Calculated properties

When NiMo [P-6m2] is calculated with EAM (force field) (remark: doubtful: the cell is unstable against strain in DFT), the elastic constant C11 is 93.06 GPa, the elastic constant C12 is 100.9 GPa, the elastic constant C13 is 49.27 GPa, the elastic constant C33 is 207.4 GPa and the elastic constant C44 is 29.62 GPa.